Computed values

Formula  System  Theory  Remark  Result
missing Si atom close to the Si3N4/Si(111) heterointerface  7.0 Å into the Si from interface 1, at a site bonded to 4 Si  r2SCAN  one site in one model; one charge is only metastable; a nearby site is lower; a lower state of another sort isn't counted; not converged with the cell's size; the same calculation in HSE06 missed its lab check  (-1/-2) charge transition level above the Si VBM 0.92 eV
interstitial hydrogen near the interface between HfSiO4 and Si(001)  depth 7.9 Å into Si measured from interface 2, the lower Si(001) face facing HfSiO4, 2 Si bonding partners at charge +1, 1 Si at charge -1  TASK  one site in one model; a metastable level in HSE06; the same calculation in HSE06 missed its lab check  (+1/0) charge transition level above the Si VBM 0.62 eV; (0/-1) charge transition level above the Si VBM 0.62 eV
S at the Si site with added H near the SiO2/Si(001) interface, interface structure 3  depth in Si = 3.7 Å, relative to interface 1  HISS  one site in one model; one charge is only metastable; the same calculation in HSE06 missed its lab check  (+1/0) charge transition level above the Si VBM 1.49 eV; (0/-1) charge transition level above the Si VBM 1.52 eV
V_O + 2H defect close to the Si4O5N2/Si(001) interface  0.6 Å into the a-Si4O5N2 from interface 1  HSE06  one site in one model; one charge is only metastable; this method missed its lab check  (+2/+1) charge transition level above the Si VBM -0.25 eV; (+2/0) charge transition level above the Si VBM -1.13 eV; (+1/0) charge transition level above the Si VBM -2.01 eV